Simulation summary

1. cubic Al (aluminium) (Fm-3m, #225), (110) surface, 7.1-Å-thick slab: PET-MAD-S 1.6 (machine-learned potential) specific surface energy 1.1 J/m2 [experiment: Al (Fm-3m): mean surface energy 0.98 J/m²]